Calculated properties

niobium diantimonide (C2/m, #12) was studied in r2SCAN + SOC (remark: The undoped crystal's own electrons and holes change the coefficient by 10 μV/K or more up to 10²⁰ per cm³ at 300 K, up to 10²¹ at 600 K and up to 10²¹ at 900 K, and the second set's often at heavier doping and lower temperature too. Those values, of which some even have their sign reversed, hang on the overlap, and on giving electrons and holes the same relaxation time. HSE06 gives these bands no gap), where its undoped conductivity over relaxation time (best conducting, 300 K) equals 31 ×10¹⁸ per Ω m s, its undoped conductivity over relaxation time (best conducting, 600 K) equals 39 ×10¹⁸ per Ω m s, its undoped conductivity over relaxation time (best conducting, 900 K) equals 48 ×10¹⁸ per Ω m s, its undoped conductivity over relaxation time (second, 300 K) equals 27 ×10¹⁸ per Ω m s, its undoped conductivity over relaxation time (second, 600 K) equals 32 ×10¹⁸ per Ω m s and its undoped conductivity over relaxation time (second, 900 K) equals 37 ×10¹⁸ per Ω m s.

Within r2SCAN+U, NiCrO$_{5}$P (C2/c, #15) (evaluated at temperature T = 600 K) is found to have a frequency below which heat is carried (50%) of 94 cm-1 and a frequency below which heat is carried (90%) of 261 cm-1.

Within r2SCAN, silver bismuth rhodium oxide (AgBi$_{2}$RhO$_{6}$) (R3, #146) (evaluated at temperature T = 300 K) is found to have a lattice thermal conductivity (a) of 1.3 W/(m K), a lattice thermal conductivity (b) of 1.3 W/(m K) and a lattice thermal conductivity (c) of 1.1 W/(m K).

Se$_{3}$S$_{2}$ (Cc, #9) was studied in r2SCAN and r2SCAN+rVV10, where its refractive indices for light polarised (along b) equals 1.994, its refractive indices for light polarised (at θ = 51° from z and φ = 180° from x) equals 2.344 and its refractive indices for light polarised (at θ = 39° from z and φ = 0° from x) equals 2.548.

Within r2SCAN+rVV10, TaOI$_{2}$ (C2/m, #12) (evaluated at temperature T = 300 K) is found to have a median speed (heat carriers along the best direction) of 4.7 km/s and a median lifetime (heat carriers along the best direction) of 8.9 ps.

Within r2SCAN, CaFe2O4-type strontium yttrium oxide (evaluated at temperature T = 600 K) is found to have a cubic forces at classical thermal displacements percent of harmonic of 20, a four phonon percent of heat carrying phonons scattering of 17 and a tunnelling percent of conductivity of 26.

Holes in C4H14CaN2O7 (P-1) was studied in r2SCAN + SOC, where its Seebeck coefficient at 900 K (doping 1e+18 per cm³) equals 771 μV/K, its Seebeck coefficient at 900 K (doping 1e+19 per cm³) equals 572 μV/K, its Seebeck coefficient at 900 K (doping 1e+20 per cm³) equals 374 μV/K and its Seebeck coefficient at 900 K (doping 1e+21 per cm³) equals 174 μV/K.

Within r2SCAN, the Y-Nb-Pt-Sn compound YNbPt$_{2}$Sn$_{2}$ (Pmn2$_{1}$, #31) is found to have a refractive indices for light polarised (along a) of 4.258, a refractive indices for light polarised (along b) of 4.204 and a refractive indices for light polarised (along c) of 4.261.